Task: estimate the r²SCAN+rVV10 result for the etch step (*O)3Si(CH3) + H2O(g) → (*O)2Si(CH3)(OH) + *OH (H2O breaking the Si-O back bond) on α-cristobalite SiO₂(101) surface with 4.9 single silanols/nm² (computational cell spanning 1.63 nm² in the surface plane) (remark: charges from the smooth valence density).
Answer: partial charge (Bader) on the reacting silicon at the transition state 3.12 e and partial charge (Bader) on the reacting hydrogen at the transition state 0.64 e